Computed values

Q: What does PBEsol+D3(BJ) give for BeS (beryllium monosulfide) (P-3m1, trigonal) ((0001) biaxial strain, ε_∥ = -3%, ε_⊥ = 0)?
A: The total energy per atom referenced to zero strain is 20.09 meV per atom and the half-trace of the in-plane stress tensor (compression negative) is -7.731 GPa.

Q: What does r2SCAN give for L12 ZrPt3 (Pm-3m) (+1.5% biaxial strain in the (001) plane, other dimensions held)?
A: The lowest q = 0 optical phonon frequency ν_opt (minus sign if imaginary) is 99.84 1/cm.

Task: estimate the PBEsol result for MgBeC4 (Cmmm).
Answer: hole effective mass (harmonic mean over directions) 1.496 m0

Task: estimate the PBEsol result for TiPdAl (P6_3/mmc, hexagonal).
Answer: D(E) averaged from about 0.2 eV below to about 0.2 eV above E_F 0.704 states/eV per atom, Drude ħω_p (rms average over x, y and z) 4.463 eV, intraband plasma energy for polarisation parallel to the basal plane 2.841 eV, intraband plasma frequency ω_p (E ∥ c) 6.605 eV, direction-averaged ρλ 10.51 10⁻¹⁶ Ω m² and basal-plane resistivity scaling figure of merit (ρ_0λ) 23.18 10⁻¹⁶ Ω m²